Calculated properties

- isolated neutral Fe–Zr atom pair, lowest-lying state found, measured from the free-atom dissociation limit: scalar-relativistic PBE0 (remark: not checked against measurements) interaction potential at an internuclear distance of 0.6 Å 943.9 eV, interaction potential at an internuclear distance of 0.7 Å 525.5 eV, interaction potential at an internuclear distance of 0.8 Å 288.7 eV, interaction potential at an internuclear distance of 0.9 Å 162.8 eV, interaction potential at an internuclear distance of 1 Å 93.56 eV, interaction potential at an internuclear distance of 1.1 Å 53.65 eV
- isolated neutral Se–Sn atom pair, lowest-lying state found, measured from the free-atom dissociation limit: scalar-relativistic r²SCAN (remark: not checked against measurements) interaction potential at an internuclear distance of 0.3 Å 10175.7 eV, interaction potential at an internuclear distance of 0.35 Å 6888.2 eV, interaction potential at an internuclear distance of 0.4 Å 4874.8 eV, interaction potential at an internuclear distance of 0.45 Å 3432.6 eV, interaction potential at an internuclear distance of 0.5 Å 2469.6 eV, interaction potential at an internuclear distance of 0.6 Å 1388.5 eV
- isolated neutral Ca–Ag atom pair, lowest-lying state found, measured from the free-atom dissociation limit: scalar-relativistic r²SCAN (remark: not checked against measurements) interaction potential at an internuclear distance of 0.6 Å 955.9 eV, interaction potential at an internuclear distance of 0.7 Å 550.7 eV, interaction potential at an internuclear distance of 0.8 Å 323.2 eV, interaction potential at an internuclear distance of 0.9 Å 197.7 eV, interaction potential at an internuclear distance of 1 Å 125.5 eV, interaction potential at an internuclear distance of 1.1 Å 81.45 eV
- isolated neutral Cl–Ag atom pair, lowest-lying state found, measured from the free-atom dissociation limit: scalar-relativistic Hartree-Fock (remark: not checked against measurements) interaction potential at an internuclear distance of 0.6 Å 845.5 eV, interaction potential at an internuclear distance of 0.7 Å 511.9 eV, interaction potential at an internuclear distance of 0.8 Å 303.2 eV, interaction potential at an internuclear distance of 0.9 Å 182.6 eV, interaction potential at an internuclear distance of 1 Å 113.6 eV, interaction potential at an internuclear distance of 1.1 Å 72.91 eV
- an isolated pair of neutral Cr and Ba atoms, lowest electronic state found, relative to the separate atoms: scalar-relativistic ωB97M-V (remark: not checked against measurements) interaction potential at an internuclear distance of 0.7 Å 645.1 eV, interaction potential at an internuclear distance of 0.8 Å 404.0 eV, interaction potential at an internuclear distance of 0.9 Å 254.9 eV, interaction potential at an internuclear distance of 1 Å 159.7 eV, interaction potential at an internuclear distance of 1.1 Å 103.2 eV, interaction potential at an internuclear distance of 1.2 Å 68.40 eV
- isolated neutral B–Lu atom pair, lowest-lying state found, measured from the free-atom dissociation limit: scalar-relativistic r²SCAN (remark: not checked against measurements) interaction potential at an internuclear distance of 1.6 Å 1.436 eV, interaction potential at an internuclear distance of 1.8 Å -0.981 eV, interaction potential at an internuclear distance of 2 Å -2.279 eV
- isolated neutral Mn–Fe atom pair, lowest-lying state found, measured from the free-atom dissociation limit: scalar-relativistic MP2 (remark: not checked against measurements) interaction potential at an internuclear distance of 2.2 Å 0.095 eV
- isolated neutral C–V atom pair, lowest-lying state found, measured from the free-atom dissociation limit: scalar-relativistic LDA (remark: not checked against measurements) interaction potential at an internuclear distance of 1.4 Å -5.043 eV
- isolated neutral Ba–W atom pair, lowest-lying state found, measured from the free-atom dissociation limit: scalar-relativistic CCSD(T) (remark: not checked against measurements; lacks spin-orbit coupling, which matters here; less sure, as one determinant describes the pair poorly) interaction potential at an internuclear distance of 2 Å 2.951 eV, interaction potential at an internuclear distance of 2.2 Å 0.688 eV, interaction potential at an internuclear distance of 2.4 Å -0.285 eV, interaction potential at an internuclear distance of 2.6 Å -0.606 eV
- isolated neutral Lu–Au atom pair, lowest-lying state found, measured from the free-atom dissociation limit: scalar-relativistic Hartree-Fock (remark: not checked against measurements) interaction potential at an internuclear distance of 1 Å 292.4 eV, interaction potential at an internuclear distance of 1.1 Å 181.4 eV, interaction potential at an internuclear distance of 1.2 Å 114.8 eV, interaction potential at an internuclear distance of 1.3 Å 73.72 eV, interaction potential at an internuclear distance of 1.4 Å 47.69 eV, interaction potential at an internuclear distance of 1.5 Å 30.98 eV
- an isolated pair of neutral Zn and Pd atoms, lowest electronic state found, relative to the separate atoms: scalar-relativistic MP2 (remark: not checked against measurements) interaction potential at an internuclear distance of 1.2 Å 57.79 eV, interaction potential at an internuclear distance of 1.3 Å 36.05 eV, interaction potential at an internuclear distance of 1.4 Å 21.95 eV, interaction potential at an internuclear distance of 1.5 Å 12.98 eV, interaction potential at an internuclear distance of 1.6 Å 7.301 eV, interaction potential at an internuclear distance of 1.8 Å 1.480 eV
- an isolated pair of neutral V and Lu atoms, lowest electronic state found, relative to the separate atoms: scalar-relativistic ωB97M-V (remark: not checked against measurements) interaction potential at an internuclear distance of 1.3 Å 29.73 eV, interaction potential at an internuclear distance of 1.4 Å 18.16 eV, interaction potential at an internuclear distance of 1.5 Å 10.96 eV, interaction potential at an internuclear distance of 1.6 Å 6.604 eV, interaction potential at an internuclear distance of 1.8 Å 2.297 eV, interaction potential at an internuclear distance of 2 Å 0.622 eV